First-principles data

In the lab, S2V (P-3m1) shows a = 3.29, c = 5.66 Å (octahedral, metal-rich sample). We ran PBE+D3(BJ) on trigonal S$_2$V (space group No. 164) and found that its mass per unit volume is 3.995 g/cm^3, its mean distance to the closest neighbouring atom is 2.331 angstrom, its a is 3.138 angstrom, its c-axis length is 5.607 angstrom and its mean S-site bond distance (CN = 3) is 2.331 angstrom.